low-cristobalite SiO2(101) (single-silanol coverage: 4.9 nm⁻²), band of the O-H stretch of weakly hydrogen-bonded OH bonded to Si (the higher in wavenumber of 2 such; 2 modes per cell) at the reacting site before the step O-H* + Mo(NMe2)4 → O-Mo(NMe2)3* + HNMe2, 1.6 nm² supercell
functional: r2SCAN+rVV10
mean length of the stretching bonds: 0.964 Å
Cartesian force constant between the bond's two atoms (along the bond): 48.9 eV/Å²
hydrogen-bond length from H to O: 2.55 Å